First-principles data

1. Al7BN8 in Cm, monoclinic, gadolinium-for-aluminum substitution, ordered alloy, Wyckoff position 4b, coordinated by 4 N at an average distance of 1.90 Å: DD-RSH-CAM (remark: the carriers may be the host's own; 4f levels left out) (+2/0) charge transition level above the VBM 1.43 eV, (+2/0) charge transition level below the CBM 4.46 eV, (0/-1) charge transition level above the VBM 4.70 eV, (0/-1) charge transition level below the CBM 1.20 eV
2. GaAs, tin-for-gallium substitution next to a missing gallium atom, spin-polarized, total moment 2 μB at charge state 0 and 1 μB at charge state -1: HISS configuration coordinate displacement ΔQ for the 0/-1 transition 3.88 amu^½ Å, largest shift in atomic position between the relaxed 0 and -1 charge states 0.32 Å
3. monoclinic ZrO2 in P21/c, F on O's site next to interstitial F, charge +1, spin 1/2, on the O site with 3 Zr at a mean 2.09 Å, about C1 symmetry, nucleus: Zr with 6 O at 2.05 to 2.29 Å and 2 F at 2.25 to 2.30 Å, 2.29 Å from the atom with the most spin: hybrid DFT (HSE06) (remark: the isotropic part is numerically unsure by about 3 MHz; the isotropic part lacks core polarization) ⁹¹Zr isotropic hyperfine coupling constant 6.67 MHz
4. gas-phase ligand exchange Pt(CH3)2(cod) + SiCl4 ⟶ Pt(CH3)Cl(cod) + SiCl3CH3, cod: 1,5-cyclooctadiene: transition-state theory with Eckart tunneling on ωB97M-V//ωB97X-D3(BJ) (remark: not checked against measurements; part of the path wasn't followed, so the barrier may be higher) log₁₀ of the second-order rate constant (cm³ molecule⁻¹ s⁻¹) in the infinite-pressure limit at 100 °C -32.8, log₁₀ of the second-order rate constant (cm³ molecule⁻¹ s⁻¹) in the infinite-pressure limit at 200 °C -29.2, log₁₀ of the second-order rate constant (cm³ molecule⁻¹ s⁻¹) in the infinite-pressure limit at 300 °C -26.9, log₁₀ of the second-order rate constant (cm³ molecule⁻¹ s⁻¹) in the infinite-pressure limit at 400 °C -25.2
5. adsorbate-free Al(111), surface Al atom (bonded to 6 Al, and to F of the adsorbate; 0.3 Å above the adsorbate-free surface's top heavy atom) beside reacted SF6 (split into F3S (with no bond to the surface) and 3 × F (on Al)), adsorbed at a surface density of 0.91 × 10¹⁴ per cm²: r2SCAN ΔSCF on r2SCAN+rVV10 geometries (remark: its lab check passed, but had no case like this; other products may be lower) Al 2p3/2 BE (vs. E_F, one-point calibration to experiment) 72.90 eV, Al 2p3/2 BE shift from the substrate signal 0.25 eV, Al 2p3/2 core-level shift excluding final-state screening, relative to the same line of the substrate -0.02 eV, final-state term of ΔE_B(Al 2p3/2) relative to the substrate peak 0.27 eV
6. beta-Si3N4 in P63/m, O on N's site next to Si on N's site, charge -1, spin 1/2, on the N site with 3 Si at a mean 1.74 Å and the N site with 3 Si at a mean 1.74 Å, about C1 symmetry, nucleus: Si with 3 N at 1.75 to 1.76 Å and 1 Si at 2.19 Å, 2.86 Å from the atom with the most spin: PBEsol on HSE06 geometries (remark: the isotropic part lacks core polarization) isotropic HFCC of ²⁹Si -43.0 MHz, anisotropic ²⁹Si hyperfine constant b (A∥ = a + 2b) -2.53 MHz
7. reaction Hf(N(CH3)2)2(NH3)(Cp)* → Hf(HN(CH3)2)(N(CH3)2)(NH2)(Cp)* on Hf/N-terminated HfN(100): harmonic transition-state theory on rev-vdW-DF2 (remark: this method missed its lab check on barriers; a much lower path may exist; further bonds break past the saddle) log10 k_f(200 °C) in s⁻¹ 0.9, log10 k_f(300 °C) in s⁻¹ 3.0, log10 k_f(400 °C) in s⁻¹ 4.5, log₁₀ of the backward rate constant k_b (s⁻¹) at 300 °C -2.5
8. bare Mo(211) following nitrogen adsorption, 2.1 × 10¹⁴ cm⁻² N added, A = 0.97 nm² per surface cell: rev-vdW-DF2//r2SCAN+rVV10 (remark: its electronic state is in doubt; r2SCAN+rVV10 missed its lab check on level shifts; r2SCAN+rVV10's magnetism here may be an artefact) vacuum level relative to the Fermi level 4.45 eV, ΔWF vs. unmodified surface 0.10 eV
9. tetragonal rutile SnO2, calcium-for-tin substitution, spin-polarized, total moment 1 μB at charge state -1 and 0 μB at charge state -2: DD-r2SCAN configuration coordinate displacement ΔQ for the -1/-2 transition 3.14 amu^½ Å, largest shift in atomic position between the relaxed -1 and -2 charge states 0.16 Å
10. AlN, magnesium-for-aluminum substitution next to an oxygen-for-nitrogen substitution, charge +1, spin 1/2, about Cs symmetry, nucleus: Al with 4 N at 1.89 Å, 2.89 Å from the atom with the most spin: hybrid DFT (HSE06) aluminum-27 nuclear quadrupole coupling eQV_zz/h 0.94 MHz, EFG asymmetry (V_xx − V_yy)/V_zz 0.53, net unpaired spin inside the atomic Voronoi polyhedron -0.005 electrons, s contribution to the site's PAW-sphere spin magnetisation 0.001 electrons, p contribution to the site's PAW-sphere spin magnetisation -0.001 electrons, d-orbital spin population in the atom's PAW sphere -0.001 electrons
11. an extra S atom in amorphous Ta36Si14N50, mean over cells, without zero-point energy: PBEsol on rescaled r2SCAN geometries (remark: not checked against measurements; a cell of the glass isn't fully settled; the settled glass's own saddles weren't calculated, which makes the barrier unsure; a most stable site has a host atom moved to another place, and a lower one may have been missed; leaves out a cell with no converged saddle; for H in metallic glasses such barriers are mostly above the measured ones; a learned potential made the glass) energy barrier to diffusion E_diff 3.36 eV
12. product complex of the gas-phase protolysis Rh(EtCp)(chd) + PH3 → Rh(PH2)(chd) + EtCpH, singlet; EtCpH: 1-ethylcyclopentadiene, chd: 1,3-cyclohexadiene: ωB97X-D3(BJ) H–C separation for the bond created by the reaction 1.10 Å, Mayer bond order for the hydrogen–carbon bond established in the course of the reaction 0.94
13. InP in F-43m, cubic, substitutional Fe on the In site at the In-core 90° Shockley partial, Burgers vector 1/6⟨112⟩, line along ⟨110⟩, glide plane (111), core structure: glide set, with the double-period reconstruction, one defect per 16.7 Å of line: HSE06 on r2SCAN geometries (remark: the same calculation in r2SCAN missed its lab check in Si) defect–dislocation interaction energy at defect charge q = 0, with attraction counted as positive 0.39 eV
14. gaseous COS, name: carbonyl sulfide: G0W0@ωB97X-D3(BJ)//ωB97X-D3(BJ) binding energy of occupied level 1, counted from the highest, with levels of like energy grouped 11.3 eV, binding energy of occupied level 2, counted from the highest, with levels of like energy grouped 16.2 eV, binding energy of occupied level 3, counted from the highest, with levels of like energy grouped 16.4 eV, binding energy of occupied level 4, counted from the highest, with levels of like energy grouped 18.6 eV
15. a-InGaZnO4 cooled at a rate of 3 × 10¹² K/s, O atom (neighbours Ga at 1.79 Å (which has 4 O), Zn at 1.90 Å (4 O), In at 2.15 Å (6 O)), defect-free, melt-quenched sample 5, broadened by 1 eV, energy scale aligned to the experimental peak of ZnO: r2SCAN with half a core hole (remark: such values missed their lab check; a learned potential made the glass) photon energy at which the O K-edge absorption cross section first reaches 0.25 Mb 532.31 eV, center of gravity of the O K-edge absorption from 528 to 548 eV 538.67 eV, O K-edge NEXAFS peak position (1st of 2) 534.7 eV, O K-edge absorption peak energy (2nd of 2 peaks) 537.2 eV
16. reaction Ni(CH2CHCH2)2* → Ni(CH2CHCH2)(CH2CCH2)* + H* on Ni-terminated δ-Ni2Si(100) (axes b < a < c) precovered with 13.4 Si per nm², lateral cell area: 1.05 nm²: harmonic transition-state theory on rev-vdW-DF2 (remark: this method missed its lab check on clean surfaces' barriers; the barrier may be far too high, as the path may not begin at the reactant's lowest pose; the surface itself rearranges; DFT didn't follow the whole path; may be too fast, as any rise to the separated fragments isn't counted) common logarithm of the reaction probability per molecule striking the surface from the gas at 300 °C 0.0